First-principles data

interstitial H in amorphous InGaZnO4 (charge -1, as a hydroxyl whose O is bonded to Zn at 2.07 Å, In at 2.30 Å, with the next O 1.97 Å from H) was studied in DFT-r2SCAN (remark: a learned potential made the glass; this method's wavenumbers just missed their lab check), where its harmonic O-H stretch wavenumber equals 3587 cm-1, its O-H bond length equals 0.971 Å and its Bader charge of H equals 0.55 e.
1,3-diisopropylimidazol-2-ylidene adsorbed on SiOCH, modeled as methylated amorphous SiO$_2$ with 2.8 Si-CH$_3$ and 1.4 OH per nm² (1.45 nm² cell) was studied in optB88-vdW//r2SCAN+rVV10 (remark: not checked against measurements; one patch of a glass that a learned potential made; the slab may have a lower form), where its molecular adsorption energy (negative if bound) equals -1.13 eV.